Calculated properties

trigonal dimolybdenum carbide (space group P$\bar{3}$1m), Co$_\text{Mo}$ defect, 1 in 18 by HSEsol => average DOS within approximately ±0.4 eV of the Fermi level 0.457 states/eV per atom
monoclinic titanium cobalt palladium arsenide Ti$_{3}$Co$_{2}$Pd$_{2}$As$_{4}$ (space group Pm), Pt$_\text{Pd}$ defect (10-fold site), 1 in 6 by r2SCAN => substitutional energy 0.03 eV